{"compound": "freestanding (-111)-oriented monoclinic ZrO2 (P21/c) thin film with a thickness of 6 cation layers", "system": "bare, doped with 1 Ge for Zr per 44 Å² cell, dopants in the second cation layer", "method": "one-shot HSE06 on r²SCAN+rVV10 orbitals and geometries", "remark": "not checked against measurements", "Ge doping energy ΔE with uptake of GeO2 (rutile) and release of ZrO2 (monoclinic) [eV per Ge]": 1.078}